DFT results

RPBE on rescaled r2SCAN geometries gives one additional H atom incorporated in an amorphous Ti35Si22N43 matrix (in one cell, at the highest saddle of the easiest endless path, with nearby atoms Si 1.89, Ti 2.20, Ti 2.37, Ti 2.49, Ti 2.78 Å away, without zero-point energy) (remark: not checked against measurements; for H in metallic glasses such barriers are mostly above the measured ones; a learned potential made the glass) an activation energy for permeation per atom relative to H2 gas of 1.04 eV and an E_a for diffusion of 1.09 eV. PBEsol on rescaled r2SCAN geometries predicts that one additional O atom incorporated in an amorphous Ru50Ta50 matrix (mean of the supercells, without zero-point correction) (remark: not checked against measurements; for H in metallic glasses such barriers are mostly above the measured ones; a learned potential made the glass) has an activation energy for permeation per atom relative to triplet O2 gas of -1.69 eV and an E_a for diffusion of 1.62 eV. PBEsol on rescaled r2SCAN geometries gives one additional N atom incorporated in an amorphous W2N matrix (single cell, highest saddle point on the lowest-barrier percolation path, W neighbors at 1.91, 1.92 and 2.00 Å, no ZPE correction) (remark: not checked against measurements; the glass itself settled at a saddle, which makes this unsure; exchange with the host's own atoms wasn't searched, and may be easier; for H in metallic glasses such barriers are mostly above the measured ones; a learned potential made the glass) an activation energy for permeation per atom relative to N2 gas of 1.70 eV. PBEsol on rescaled r2SCAN geometries predicts that one additional O atom incorporated in an amorphous TiN matrix (mean of the supercells, without zero-point correction) (remark: not checked against measurements; leaves out a cell with no converged saddle; for H in metallic glasses such barriers are mostly above the measured ones; a learned potential made the glass) has an activation energy for permeation per atom relative to triplet O2 gas of -1.41 eV. DFT (r2SCAN) predicts that one additional N atom incorporated in an amorphous TaN matrix (mean of the supercells, without zero-point correction) (remark: not checked against measurements; exchange with the host's own atoms wasn't searched, and may be easier; for H in metallic glasses such barriers are mostly above the measured ones; a learned potential made the glass) has an activation energy for permeation per atom relative to N2 gas of 1.25 eV. RPBE on rescaled r2SCAN geometries predicts that one additional C atom incorporated in an amorphous TiSi matrix (mean of the supercells, without zero-point correction) (remark: not checked against measurements; for H in metallic glasses such barriers are mostly above the measured ones; a learned potential made the glass) has an activation energy of permeation (per atom, from diamond) of 1.41 eV and an E_a for diffusion of 2.05 eV. DFT (r2SCAN) predicts that one additional O atom incorporated in an amorphous Ti35Si22N43 matrix (mean of the supercells, without zero-point correction) (remark: not checked against measurements; for H in metallic glasses such barriers are mostly above the measured ones; a learned potential made the glass) has an activation energy for permeation per atom relative to triplet O2 gas of -2.12 eV. PBEsol on rescaled r2SCAN geometries gives an extra O atom in amorphous W36Si14N50 (mean over cells, without zero-point energy) (remark: not checked against measurements; for H in metallic glasses such barriers are mostly above the measured ones; a learned potential made the glass) an activation energy for permeation per atom relative to triplet O2 gas of -0.67 eV and an E_a for diffusion of 3.21 eV. DFT (r2SCAN) predicts that one additional C atom incorporated in an amorphous WSi2 matrix (in one cell, at the highest saddle of the easiest endless path, with nearby atoms Si 1.84, Si 1.85, Si 1.89, Si 2.33, W 2.58 Å away, without zero-point energy) (remark: not checked against measurements; for H in metallic glasses such barriers are mostly above the measured ones; a learned potential made the glass) has an activation energy of permeation (per atom, from diamond) of 2.36 eV and an E_a for diffusion of 1.92 eV. PBEsol on rescaled r2SCAN geometries predicts that one additional F atom incorporated in an amorphous Ta4N5 matrix (in one cell, at the highest saddle of the easiest endless path, with nearby atoms Ta 2.18, Ta 2.21, N 2.29, N 2.42, N 2.43 Å away, without zero-point energy) (remark: not checked against measurements; for H in metallic glasses such barriers are mostly above the measured ones; a learned potential made the glass) has an activation energy for permeation per atom relative to F2 gas of -0.90 eV. PBEsol on rescaled r2SCAN geometries gives an extra Cl atom in amorphous Ta36Si14N50 (in one cell, at the highest saddle of the easiest endless path, with nearby atoms Si 2.12, N 2.29, Ta 2.45, Ta 2.85, Ta 3.09 Å away, without zero-point energy) (remark: not checked against measurements; for H in metallic glasses such barriers are mostly above the measured ones; a learned potential made the glass) an activation energy for permeation per atom relative to Cl2 gas of 3.48 eV. PBEsol on rescaled r2SCAN geometries predicts that one additional H atom incorporated in an amorphous Ti35Al15N50 matrix (in one cell, at the highest saddle of the easiest endless path, with nearby atoms Ti 1.69, Al 1.88, N 2.06 Å away, without zero-point energy) (remark: not checked against measurements; one hop may have a higher saddle; for H in metallic glasses such barriers are mostly above the measured ones; a learned potential made the glass) has an activation energy for permeation per atom relative to H2 gas of 1.28 eV and an E_a for diffusion of 1.99 eV.